With r2SCAN+rVV10, we obtain for one N2 molecule on free-standing pristine graphene (at the transition state for permeation) (remark: bonds of the sheet break open; the gas bonds to the opening on its way, and may stay there) a displacement of the most displaced sheet atom of 1.17 Å, a distortion energy of the sheet of 13.83 eV and a M_tot (spin) of 0.00 μB.